| Crystal | Space group | Method | Result |
|---|---|---|---|
| PbFe3 | P63/mmc | DFT-HSE06 | electronic density of states near the Fermi level (within about 0.2 eV) 0.304 states/eV per atom; spin polarization around the Fermi energy -21.82 %; largest local spin magnetic moment μ_spin 3.111 μB |
| PdCuZn2 | Fm-3m | SevenNet-0 (machine-learned potential) | enthalpy of formation -0.32 eV/atom |